Calculated properties

| crystal | system | method | remark | isotropic hyperfine parameter a for ²⁷Al [MHz] | ²⁷Al dipolar hyperfine coupling b (A∥ = a_iso + 2b) [MHz] |
|---|---|---|---|---|---|
| wurtzite aluminum nitride | Hf incorporated on the Al sublattice neighboring Sc incorporated on the Al sublattice, charge -1, spin 1, about Cs symmetry, nucleus: Al with 4 N at 1.88 to 1.90 Å, 5.39 Å from the atom with the most spin, mean of 2 alike | r2SCAN on HSE06 geometries | the isotropic part lacks core polarization | 5.17 | 0.34 |